Task: estimate the DFT (PBE) result for KLaZr2O6 (P4/mmm) (remark: doubtful).
Answer: harmonic mean of the directional hole effective masses 1.657 m₀

Q: What does PBE+D3(BJ) give for ordered In0.25Ga0.75Se (P3m1, #156)?
A: The me* is 0.09 m₀.